DFT results

the reaction TiCl2* + H* → TiCl* + HCl* on Si-terminated TiSi(210) (axes b < c < a) was studied in r2SCAN+rVV10//rev-vdW-DF2 (remark: the same calculation in rev-vdW-DF2 missed its lab check; a stray imaginary mode, so a lower structure may lie near; no saddle was found on the path), where its top of the proposed energy profile, referenced to the individually adsorbed reactants equals 2.53 eV.